- sphalerite-type ZnO with Li and Y occupying 4.17% and 4.17% of the cation sublattice, respectively, stress-free, one quasi-random Zn44Li2Y2O48 cell: DFT (PBEsol) (remark: not checked against measurements) energy relative to the wurtzite phase 25.7 meV per formula unit
- layered hexagonal (held flat) AlN with Be on 16.7% of the cation sites and Zr on 16.7% of the cation sites, stress-free, one quasi-random Al32Be8Zr8N48 cell: r²SCAN+rVV10 (remark: not checked against measurements) energy relative to the wurtzite phase 168.9 meV per formula unit
- h-BN-like ZnO with 12.5% In and 6.25% compensating vacancies on the cation sublattice, constrained to be planar, stress-free, one quasi-random Zn39In6O48 cell: DFT (r2SCAN) (remark: not checked against measurements) energy relative to the wurtzite phase 61.7 meV per formula unit
- rock-salt GaN co-doped with 8.33 at.% Li and 16.7 at.% Si (cation basis), stress-free, one quasi-random Ga36Si8Li4N48 cell: r²SCAN+rVV10 (remark: this method missed its lab check) energy relative to the wurtzite phase 761.5 meV per formula unit